First-principles data

compound; symmetry; case; method; remark; result
YPTe; P21/m, No. 11; -; AM05; -; average DOS within approximately ±0.4 eV of the Fermi level 0.282 states/eV per atom
TiAl7 intermetallic; C2/m, No. 12; -; optB86b-vdW; -; average DOS within approximately ±0.4 eV of the Fermi level 0.501 states/eV per atom
zirconium aluminum nitride Zr4AlN2; Cmcm, No. 63; neutral Zr-site vacancy (3-fold site), 28 atoms per supercell; HSEsol; -; average DOS within approximately ±0.4 eV of the Fermi level 0.298 states/eV per atom
YCuZnAl2 intermetallic; I4mm, No. 107; -; TM; doubtful: the average over energy may be far from the value at the Fermi level itself, and can even change the other way; average DOS within approximately ±0.4 eV of the Fermi level 0.393 states/eV per atom
Re3SnS4Te4; R3m, No. 160; -; AM05; -; average DOS within approximately ±0.4 eV of the Fermi level 0.415 states/eV per atom
Cu3SbTe4; Pmn21, No. 31; substitutional Mo impurity at the Sb site, 1 of 4 replaced; DFT (PBEsol); -; average DOS within approximately ±0.4 eV of the Fermi level 0.413 states/eV per atom
VCuAl; P4/nmm; W substituting for V, 1 in 8; r2SCAN meta-GGA; -; average DOS within approximately ±0.4 eV of the Fermi level 0.488 states/eV per atom
La4Pd2Sn5 intermetallic; C2/m, No. 12; -; SOGGA; -; average DOS within approximately ±0.4 eV of the Fermi level 0.540 states/eV per atom
NbPt6Sn intermetallic; P4/mmm, No. 123; neutral Sn-site vacancy, 32 atoms per supercell; DFT (PBEsol); -; average DOS within approximately ±0.4 eV of the Fermi level 0.492 states/eV per atom
niobium titanium carbide NbTi5C6; P2/m, No. 10; neutral C-site vacancy (site 1 of 4), 24 atoms per supercell; DFT (PBEsol); -; average DOS within approximately ±0.4 eV of the Fermi level 0.278 states/eV per atom
hcp Fe; -; substitutional Sn dopant, 1 of 36 replaced; r2SCAN meta-GGA; -; "average DOS within approximately ±0.4 eV of the Fermi level 0.936 states/eV per atom; electron spin polarization in an energy window around EF -69.07 %; total magnetization of the cell 97.46 μB; maximum spin magnetic moment on a single atom 2.966 μB"
yttrium platinum selenide Y5PtSe4; Fmmm, No. 69; substitutional Te impurity at the Se site (site 1 of 2), 1 of 12 replaced; BEEF-vdW; -; average DOS within approximately ±0.4 eV of the Fermi level 0.572 states/eV per atom
tantalum silicide Ta5Si3; Fmmm, No. 69; substitutional Sn impurity at the Si site (site 1 of 3), 1 of 12 replaced; HSE06 hybrid DFT; -; average DOS within approximately ±0.4 eV of the Fermi level 0.289 states/eV per atom
Sc2AuAl3 intermetallic; R-3m, No. 166; -; r2SCAN meta-GGA; -; average DOS within approximately ±0.4 eV of the Fermi level 0.651 states/eV per atom
La2YNi2B2N3; I4/mmm, No. 139; substitutional S impurity at the N site (next to 1 B), 1 of 15 replaced; DFT (PBEsol); -; average DOS within approximately ±0.4 eV of the Fermi level 0.390 states/eV per atom
PdNi6 intermetallic; I4/mmm, No. 139; substitutional Co impurity at the Ni site (site 2 of 3), 1 of 30 replaced; N12; -; "average DOS within approximately ±0.4 eV of the Fermi level 1.517 states/eV per atom; electron spin polarization in an energy window around EF -59.73 %; total magnetization of the cell 19.35 μB; maximum spin magnetic moment on a single atom 1.723 μB"
AgSnCrSe3; Cmcm; -; DFT (PBEsol); -; "average DOS within approximately ±0.4 eV of the Fermi level 0.292 states/eV per atom; electron spin polarization in an energy window around EF 70.45 %; maximum spin magnetic moment on a single atom 2.897 μB"
SrPtGa intermetallic; P-6m2, No. 187; neutral N interstitial, 24 atoms per supercell; r2SCAN meta-GGA; -; average DOS within approximately ±0.4 eV of the Fermi level 0.481 states/eV per atom
Hf3S3Se2Te; P3m1; neutral Se-on-Te antisite, 36-atom cell; DFT-LDA; -; average DOS within approximately ±0.4 eV of the Fermi level 0.166 states/eV per atom
zirconium palladium germanide ZrPd3Ge2; Pmc21, No. 26; substitutional Hf impurity at the Zr site, 1 of 4 replaced; optB88-vdW; -; average DOS within approximately ±0.4 eV of the Fermi level 0.552 states/eV per atom
nickel zirconium germanide Ni2ZrGe2; I4/mmm, No. 139; -; r²SCAN+rVV10+SOC; -; average DOS within approximately ±0.4 eV of the Fermi level 0.629 states/eV per atom
Mg2In3 intermetallic; R-3m, No. 166; neutral In-site vacancy (next to 6 In and 6 Mg), 35 atoms per supercell; DFT (PBEsol); doubtful: it relaxed to a cell whose proportions differ from the given one's by over 8%; average DOS within approximately ±0.4 eV of the Fermi level 0.404 states/eV per atom
Heusler FeCo2Ga; -; substitutional Au impurity at the Co site, 1 of 16 replaced; r2SCAN meta-GGA; -; "average DOS within approximately ±0.4 eV of the Fermi level 0.345 states/eV per atom; electron spin polarization in an energy window around EF -0.79 %; total magnetization of the cell 42.32 μB; maximum spin magnetic moment on a single atom 3.022 μB"
Fe3Pd5 intermetallic; P4/mmm, No. 123; substitutional Cu impurity at the Fe site (site 1 of 2), x_Cu = 16.7%; rev-vdW-DF2; -; "average DOS within approximately ±0.4 eV of the Fermi level 0.789 states/eV per atom; electron spin polarization in an energy window around EF -46.58 %; total magnetization of the cell 17.91 μB; maximum spin magnetic moment on a single atom 3.158 μB"